{"formula": "Y2Ga6As7N", "sg": "Amm2", "xc": "mBEEF", "remark": "doubtful: it includes the strain energy of another functional's geometry", "energy of mixing ΔE_mix (reference states: YGa3N4 and YGa3As4, both in space group Pmm2) [meV atom⁻¹]": 130.7}
{"formula": "As3Ga6N5Y2", "sg": "Amm2", "xc": "mBEEF", "remark": "doubtful: it includes the strain energy of another functional's geometry", "energy of mixing ΔE_mix (reference states: YGa3N4 and YGa3As4, both in space group Pmm2) [meV atom⁻¹]": 137.2}